Task: estimate the DFT (PBEsol) result for the Ti2GaC(11-20) surface [R3m, #160] (7.6 Å thin film).
Answer: electronic density of states near the Fermi level (within about 0.2 eV) 0.836 states/eV per atom

Q: What does DFT (PBEsol) give for AgAuCuSn [P3m1]?
A: The electronic density of states near the Fermi level (within about 0.2 eV) is 0.385 states/eV per atom and the Fermi velocity averaged over the Fermi surface is 9.186 10⁵ m/s.

Q: What does DFT-LDA give for the CuGaAl(100) surface [P4/nmm, #129] (16.3 Å thin film)?
A: The electronic density of states near the Fermi level (within about 0.2 eV) is 0.349 states/eV per atom.

Q: What does MS-B86bl give for the Mo3CoNi2Si3(010) surface [Imm2, #44] (8.1 Å thin film)?
A: The electronic density of states near the Fermi level (within about 0.2 eV) is 0.589 states/eV per atom.

Q: What does HSE06 hybrid DFT give for the rock-salt RuH(110) surface (5.6 Å thin film)?
A: The electronic density of states near the Fermi level (within about 0.2 eV) is 0.380 states/eV per atom.

Task: estimate the GAM result for the Ti2VMo2(0001) surface [R-3m, #166] (18.0 Å thin film).
Answer: electronic density of states near the Fermi level (within about 0.2 eV) 1.286 states/eV per atom

Q: What does r2SCAN meta-GGA give for the (100) surface of RbK2PtO4 [I-4m2] (6.3 Å film)?
A: The electronic density of states near the Fermi level (within about 0.2 eV) is 1.484 states/eV per atom.

Task: estimate the r2SCAN meta-GGA result for a (0001) surface slab of RuIr2Co2 (approximately 10 Å thick, indexed in the ordered unit cell, with Rh on the outermost Ir sites).
Answer: electronic density of states near the Fermi level (within about 0.2 eV) 1.016 states/eV per atom, spin polarization ratio near the Fermi energy -26.16 % and largest on-site spin moment 2.225 Bohr magnetons

Task: estimate the BEEF-vdW result for a (010) surface slab of TiNi5 (t ≈ 10 Å, outermost Ni atoms replaced with Au).
Answer: electronic density of states near the Fermi level (within about 0.2 eV) 0.608 states/eV per atom

Task: estimate the MGGAC result for the MgLaPt2Al2(10-10) surface [P-3m1, #164] (11.4 Å thin film).
Answer: electronic density of states near the Fermi level (within about 0.2 eV) 0.580 states/eV per atom

Q: What does HSE06 hybrid DFT give for TaWGe2Si2 [P4/mmm, #123]?
A: The electronic density of states near the Fermi level (within about 0.2 eV) is 0.189 states/eV per atom.

Task: estimate the HSE06 hybrid DFT result for the AuCu2Zn(100) surface [I4/mmm, #139] (3.8 Å thin film) (remark: doubtful: the k-mesh, or the interpolation on it, may be too coarse).
Answer: electronic density of states near the Fermi level (within about 0.2 eV) 0.369 states/eV per atom